Computed values

According to MS-PBEl, the (100) surface of Y3Pd2 (P4/mbm) (3.8 Å film) (remark: doubtful: it includes the strain energy of another functional's geometry) has a γ_surf of 1.22 J/m2.
According to MACE-MPA-0+D3(BJ) (machine-learned potential), the (001) surface of Ba2Ag2S2Se (C2/m) (11.9 Å film) has a γ_surf of 0.47 J/m2.
At the MACE-MPA-0 (machine-learned potential) level, the (010) FeNi5 surface (Cmmm) (15.6 Å film) shows a γ_surf of 2.35 J/m2.
According to DFT (r2SCAN), the (11-20) face of IrO3 (iridium trioxide) (R-3c) (4.8 Å film) has a γ_surf of 1.17 J/m2.
At the DFT (r2SCAN) level, the (101) GaPd2Y2 surface (P4/mbm) (11.5 Å film) shows a γ_surf of 1.25 J/m2.
At the DFT (PBEsol) level, the (010) Ag2CdSeSiTe3 surface (Cm) (13.1 Å film) shows a γ_surf of 0.39 J/m2.
According to hybrid DFT (HSE06), the (010) CdMgTe2 surface (Cm) (11.4 Å film) has a γ_surf of 0.29 J/m2.
According to DFT (r2SCAN), the (001) As2NbRh surface (Pnma) (12.7 Å film) has a γ_surf of 1.88 J/m2.
At the DFT (r2SCAN) level, the (11-20) Al4Cu2Ti surface (R3m) (4.2 Å film) shows a γ_surf of 1.36 J/m2.
At the PET-OMAD-S (machine-learned potential) level, the (100) NbRu2Ta2W surface (Cmmm) (6.7 Å film) shows a γ_surf of 2.70 J/m2.
According to r2SCAN+D3(BJ), the (001) beta-rubidium silanide surface (13.2 Å film) has a γ_surf of 0.26 J/m2.
At the PET-OMat-S (machine-learned potential) level, the (101) CuFe2Ni3 surface (P4/mmm) (12.1 Å film) shows a γ_surf of 2.29 J/m2.
At the DFT (PBEsol) level, the (010) Cu2SbTe3 surface (Cc) (14.7 Å film) shows a γ_surf of 0.18 J/m2.
According to r2SCAN+SOC, the (001) Ba2Bi2Sn surface (Immm) (15.3 Å film) has a γ_surf of 0.71 J/m2.
At the SevenNet-l3i5 (machine-learned potential) level, the (110) surface of SrScCuTe3 (Cmcm) (8.0 Å film) shows a γ_surf of 0.35 J/m2.
At the DFT (PBEsol) level, the (110) AgMg2Ni surface (Fm-3m) (6.7 Å film) shows a γ_surf of 1.12 J/m2.
According to MEAM (force field), the (11-20) surface of Co3Cu (R-3m) (7.4 Å film) has a γ_surf of 1.95 J/m2.
According to DFT (PBEsol), the (110) AlAu2 surface (Fm-3m) (4.2 Å film) has a γ_surf of 0.99 J/m2.
According to PET-MAD-S 1.6 (machine-learned potential), the (001) Ge2YZn2 surface (Cmcm) (7.9 Å film) has a γ_surf of 1.06 J/m2.
At the PET-OMAD-S (machine-learned potential) level, the (100) Au5MgSr surface (I-4m2) (14.3 Å film) shows a γ_surf of 1.01 J/m2.
At the AM05 level, the (100) face of NbTe4 (niobium tetratelluride) (P4/mcc) (19.5 Å film) shows a γ_surf of 0.13 J/m2.
According to DFT (r2SCAN), the (110) surface of Fe3Pt2Pd (P4/mmm) (7.6 Å film) (remark: doubtful: it includes the strain energy of another functional's geometry) has a γ_surf of 2.18 J/m2.
According to vdW-DF, the (001) Ba2F6Pb surface (Immm) (19.2 Å film) (remark: doubtful: it includes the strain energy of another functional's geometry) has a γ_surf of 0.63 J/m2.
According to r2SCAN+D3(BJ), the (100) surface of SrAu2Zn2 (I4/mmm) (6.3 Å film) has a γ_surf of 1.08 J/m2.